Calculations on the (001) face of KRh₂Pb₂ (space group I4/mmm, no. 139) with GGA-PBE yield a surface energy of 0.26 J m⁻². Calculations on the (001) surface of KPt2B2H (space group P4/mmm) with r2SCAN meta-GGA yield a surface energy of 0.31 J m⁻².